Within TASK, V_O+NH near the interface of amorphous SiO2 on amorphous InGaZnO4 (2.2 Å into the amorphous InGaZnO4 from interface 1) (remark: one site in one model; one charge is only metastable; the glass itself may hold the carrier; the same calculation in HSE06 missed its lab check) is found to have a +1/0 CTL referenced to the VBM of amorphous InGaZnO4 of -0.07 eV.

Within DFT (r2SCAN), C substituting for O, with H added, near the a-Al2O3/a-InGaZnO4 interface (6.9 Å into the amorphous InGaZnO4 from interface 1) (remark: one site in one model; one charge is only metastable; the glass itself may hold the carrier; the passivant doesn't stay bonded at the defect; includes a wider rearrangement of the stack; an unsure charge correction; its depth differs with its charge; the same calculation in HSE06 missed its lab check) is found to have a +7/+5 CTL referenced to the VBM of amorphous InGaZnO4 of 2.36 eV.